Calculated properties

At the RPBE ΔSCF on r²SCAN+rVV10 geometries level, a surface Ru atom (bonded to 9 Ru, and to Cl and Si of the adsorbate; 1.2 Å below the adsorbate-free surface's top heavy atom) beside the adsorbed product of the step Si2Cl6 → SiCl3* + SiCl3* (SiCl3 = trichlorosilyl) on Ru(0001) with one hcp-bound O atom per four top-layer Ru atoms (2×2 periodicity) (adsorption density 0.99 nm⁻²) (remark: its lab check passed, but had no case like this; the product may have lower forms) shows an EB(Ru 3d5/2) (EF = 0, calibrated to one experimental line) of 279.78 eV and a ΔBE(Ru 3d5/2) vs. the substrate peak of -0.22 eV.